{"formula": "zinc-blende GaSb", "sg": "F-43m", "xc": "hybrid DFT (HSE06)", "volume [Å³/atom]": 28.9}
{"formula": "Ce2Pt6Al", "sg": "P-3m1", "xc": "DFT (r2SCAN)", "volume [Å³/atom]": 18.5}